At the r2SCAN+rVV10 level, a substrate-free Hf0.5Zr0.5O2 film with a thickness of 8 cation layers, cut parallel to the (110) plane of the polar Pca21 crystal (P ∥ c, alternating Hf/Zr planes, 1×2 cell, clean) (remark: not checked against measurements) shows an average bond length in cation layer 1 from the surface (averaged over both surfaces) of 2.068 Å, an average bond length in cation layer 2 from the surface (averaged over both surfaces) of 2.132 Å, an average bond length in cation layer 3 from the surface (averaged over both surfaces) of 2.135 Å and an average bond length in cation layer 4 from the surface (averaged over both surfaces) of 2.140 Å.
At the r2SCAN+rVV10 level, a free-standing (011) film of 7 cation layers cut from non-polar orthorhombic (Pbcn) HfO2 (indexed on a 4.9 × 5.7 × 5.2 Å cell, bare) (remark: not checked against measurements) shows an average bond length in cation layer 1 from the surface (averaged over both surfaces) of 2.010 Å, an average bond length in cation layer 2 from the surface (averaged over both surfaces) of 2.059 Å, an average bond length in cation layer 3 from the surface (averaged over both surfaces) of 2.084 Å and an average bond length in cation layer 4 from the surface (averaged over both surfaces) of 2.076 Å.
At the r2SCAN+rVV10 level, a substrate-free ZrO2 film with a thickness of 6 cation layers, cut parallel to the (100) plane of the polar Pca21 crystal (polar axis [001], H2O-covered surfaces (4 H2O/26 Å² each)) (remark: not checked against measurements; some molecules are loosely bound and turn easily; sensitive to the arrangement of H) shows a mean cation–anion bond length in cation layer 1 (numbered from the higher-vacuum-level side) of 2.140 Å, a mean cation–anion bond length in cation layer 2 (numbered from the higher-vacuum-level side) of 2.145 Å, a mean cation–anion bond length in cation layer 3 (numbered from the higher-vacuum-level side) of 2.147 Å, a mean cation–anion bond length in cation layer 4 (numbered from the higher-vacuum-level side) of 2.148 Å, a mean cation–anion bond length in cation layer 5 (numbered from the higher-vacuum-level side) of 2.149 Å and a mean cation–anion bond length in cation layer 6 (numbered from the higher-vacuum-level side) of 2.145 Å.